Formula  Symmetry  Method  E$_f$ [eV atom⁻¹]
AgBa$_3$Sr$_3$Zn$_2$  P$\bar{6}$2m  r²SCAN  -0.1
Mg2IrH5  I4mm  r²SCAN  -0.4
CuPd$_8$  I4/mmm  r²SCAN  0.0
Pt$_3$Ti  Pmmn  r²SCAN  -0.9
AgBSe$_2$  Cc  r²SCAN  -0.1
KVBr2F4  C2/m  r²SCAN+rVV10  -2.4
GaO$_4$SiTl  P6$_3$  r²SCAN  -2.2
Ca3Pa2PuP6  C2/m  r²SCAN  -1.5